Computed values

[PBEsol on r2SCAN geometries] NbSi2 (space group No. 180), Os in solid solution, chemical potentials bounded by the elemental phases or spontaneous vacancy formation, competing compounds not considered (remark: the same calculation in r2SCAN missed its lab check; this route is in doubt): activation energy for Nb-vacancy-mediated diffusion at equilibrium under Nb-rich conditions, referenced to the most stable site = 8.67 eV, equilibrium activation energy Q for diffusion via Nb vacancies in the Si-rich limit, measured from its lowest-energy site = 6.69 eV
[PBEsol on r2SCAN geometries] N3Nb4 (space group No. 139), Fe in solid solution, chemical potentials bounded by the elemental phases or spontaneous vacancy formation, competing compounds not considered (remark: the same calculation in r2SCAN missed its lab check): activation energy for Nb-vacancy-mediated diffusion at equilibrium under Nb-rich conditions, referenced to the most stable site = 5.35 eV, equilibrium activation energy Q for diffusion via Nb vacancies in the N-rich limit, measured from its lowest-energy site = 3.32 eV
[RPBE on r2SCAN geometries] NNb (space group No. 187), La in solid solution, chemical potentials bounded by the elemental phases or spontaneous vacancy formation, competing compounds not considered (remark: the same calculation in r2SCAN missed its lab check): activation energy for Nb-vacancy-mediated diffusion at equilibrium under Nb-rich conditions, referenced to the most stable site = 4.89 eV, equilibrium activation energy Q for diffusion via Nb vacancies in the N-rich limit, measured from its lowest-energy site = 2.98 eV